Calculated properties

GdNiO2 [R-3m]; DFT-HSE06; maximum site-projected spin moment: 6.843 μ_B
CoNi<sub>3</sub>Se<sub>4</sub> [P-43m]; DFT-HSE06 (remark: doubtful); maximum site-projected spin moment: 2.190 μ_B
Gd<sub>2</sub>CN<sub>2</sub>O<sub>2</sub> [P-3m1]; DFT-HSE06; maximum site-projected spin moment: 6.864 μ_B
C<sub>14</sub>H<sub>20</sub>CuF<sub>12</sub>N<sub>2</sub>O<sub>2</sub> [P2/c], at 1.5 GPa; rVV10; maximum site-projected spin moment: 0.554 μ_B